| crystal | symmetry | theory | atomic volume [Å^3/atom] |
|---|---|---|---|
| AlScCu2Se4 | I-42m, no. 121 | DFT-PBEsol | 22.3 |
| LiRhCa2N | P4/mmm, no. 123 | r²SCAN+D3(BJ)-ATM | 19.1 |